DFT results

r²SCAN+rVV10//rev-vdW-DF2 predicts that the reaction chain-C6* → CCCCC* + C* on Al/Sc-terminated Al3Sc(111) (chain-C6: a chain of bare carbon atoms) (remark: not checked against measurements; an adsorbed atom has sunk below the surface) has an energy of reaction with all species adsorbed separately of -0.43 eV.